Computed values

Calculations on a substitutional ruthenium impurity at the tantalum site (Ru$_{\mathrm{Ta}}$) (site 1 of 3) in trigonal Ta$_{3}$Zr$_{2}$HfN$_{6}$ (space group #156) (1 out of 12) with PBEsol yield a substitution energy of 4.0 eV.
With SCAN0, we obtain for neutral indium on the aluminum site (In$_{\mathrm{Al}}$) in rhombohedral ordered In$_{0.6}$Al$_{0.4}$N (space group #166) (supercell of 70 atoms) a calculated widest gap near the Fermi level of 3.547 eV and a calculated gap between filled and empty levels of 3.547 eV. In the lab, In0.6Al0.4N (alloy, P63mc) shows an optical gap of 2.3 eV (film, 298 K, apparent gap, high residual carrier concentration, optical transmittance).
With HSE06, we obtain for a hexagonal SnAgNb$_{4}$C$_{2}$(11$\bar{2}$0) slab (space group #187) (7.9 Å slab) (remark: doubtful: it includes the strain energy of another functional's geometry) a surface energy of 2.2 J/m².
Calculations on monoclinic ZnCaBa (space group #12) with r2SCAN+SOC (remark: doubtful: it includes the strain energy of another functional's geometry) yield a formation energy of -0.1 eV per atom.
With PBEsol, we obtain for a (110) slab of Zr$_{2}$ScMg (about 9 Å thick, with cadmium in place of the outermost magnesium) a mean distance to the nearest neighbour of 3.003 Å, a height between the outermost atoms of 6.801 Å and a distance from a replaced site to the nearest atom of the rest of the film of 2.996 Å.
Calculations on a neutral Fe-on-Al antisite in FeAlF6 (space group P-31c) (48-atom cell) with HLE16 yield a net spin moment of the cell of 35 μB and a largest spin moment on one atom of 4.214 μB.
With HSE06, we obtain for a monoclinic SnZrS$_{4}$(100) slab (space group #4) (6.2 Å slab) a surface energy of 0.1 J/m².
With LDA, we obtain for orthorhombic ordered K$_{0.5}$Na$_{0.5}$C (space group #62) (remark: doubtful: it includes the strain energy of another functional's geometry) a formation energy of 0.3 eV per atom.
With MACE-MPA-0 (machine-learned potential), we obtain for triclinic ordered Mo$_{2.5}$W$_{0.5}$FeS$_{4}$ (space group #1) a bulk modulus of 78 GPa.
With LAK, we obtain for a neutral Hf vacancy (12-fold site) in Hf4RhAu (space group P4/mmm) (24-atom cell, from the pure elements) (remark: doubtful: it includes the strain energy of another functional's geometry) a formation energy of 3.2 eV.
With MACE-MPA-0 (machine-learned potential), we obtain for a substitutional manganese impurity at the silver site (Mn$_{\mathrm{Ag}}$) in rhombohedral AgNa$_{2}$SbCl$_{6}$ (space group #146) (1 out of 4) a substitution energy of -0.5 eV.
With PBEsol, we obtain for a (111) film of La6In2N (about 12 Å thick (on the ordered crystal's own axes), with Ga for the outermost In) a density of states within about 0.2 eV of the Fermi level of 1.285 states/eV per atom.
Calculations on the neutral barium vacancy (V$_{\mathrm{Ba}}$) (site 1 of 2) in hexagonal MoBaO$_{3}$ (space group #194) (40-atom cell, chemical potentials of the pure elements) with r²SCAN yield a formation energy of 5.0 eV.
With HSE06, we obtain for a rhombohedral AgPt$_{4}$(10$\bar{1}$1) slab (space group #166) (9.5 Å slab) (remark: doubtful: it includes the strain energy of another functional's geometry) a surface energy of 1.8 J/m².
Calculations on hexagonal MgSrSi$_{4}$ (space group #191) with PET-MAD-S 1.6 (machine-learned potential) yield a volume of 20 Å³ per atom.
Calculations on cubic Zn$_{4}$PdSc (space group #216) with SG4 yield a density of states within about 0.4 eV of the Fermi level of 0.660 states/eV per atom.